crystal & space group & case & experiment & theory & remark & result \\
\hline
Cd4HgO5 & I4/m & - & - & OFR2 & doubtful: it includes the strain energy of another functional's geometry & enthalpy of formation -0.97 eV atom⁻¹ \\
NbRuRhCu & Pmmm & - & - & HSEsol & without LO-TO splitting & highest phonon wavenumber at q = 0 (without LO–TO splitting) 245 cm⁻¹ \\
K2Tl2SeS3 & Fmm2 & - & - & r2SCAN meta-GGA & - & computed electronic band gap 1.68 eV \\
RbMgTlF4 & I4mm & +2.4% biaxial strain in the (001) plane, other dimensions held & - & HSE06+BSE & - & Eb^exc of the direct-exciton ground state 1.068 eV; lowest bright exciton energy 4.470 eV; index of refraction at 589 nm (excitons included) 1.782 \\
Mg2PN3 & Cmc21 & +2% biaxial strain in the (100) plane, other dimensions held & - & r2SCAN meta-GGA & - & computed lowest direct bandgap 4.872 eV \\
VW & #227 & +0.75% biaxial strain in the (111) plane & - & r2SCAN meta-GGA & - & electronic density of states near the Fermi level (within about 0.2 eV) 0.909 states/eV per atom; ⟨vF⟩ 5.049 10⁵ m/s; strain energy 1.435 meV per atom; average in-plane normal stress (+ tensile, − compressive) 2.079 GPa \\
tetragonal BaO2 & I4/mmm & +1.5% uniaxial strain along [001], other dimensions held & unstrained BaO2 (I4/mmm): refractive index 1.85 (at 589 nm, greatest principal value) & r2SCAN meta-GGA & - & wavenumber of the lowest-lying optical phonon at the Brillouin zone centre (negative if imaginary) 156.0 cm⁻¹; direction-averaged optical dielectric constant 3.326; orientationally averaged refractive index in the long-wavelength limit 1.824; ne − no 0.047 \\
CsPb2F5 & #139 & -0.8% uniaxial strain along [100] & - & DFT (PBEsol) & - & wavenumber of the lowest-lying optical phonon at the Brillouin zone centre (negative if imaginary) 46.88 cm⁻¹; direction-averaged optical dielectric constant 3.350; orientationally averaged refractive index in the long-wavelength limit 1.830 \\